Computed values

Compound; Symmetry; Theory; Remark; E_f [eV atom⁻¹]
ZnGaAsS; R3m; WC; doubtful: it includes the strain energy of another functional's geometry; -0.53